Calculations on TiFe3As4 (space group Pm) with r²SCAN yield a ρ_calc of 6.95 g/cm3, an energy relative to the most stable decomposition products of 43 meV per atom, an E_coh per atom of 4.07 eV per atom and a DOS at the Fermi level of 0.45 per eV per atom.

With r2SCAN+U, we obtain for B2Fe2LiNi2O10Sc (space group Pbam) a maximum local magnetic moment of 3.95 Bohr magnetons, a spontaneous magnetization of 0.00 T and a min(E_non-FM) − E_FM of -14.9 meV per magnetic atom.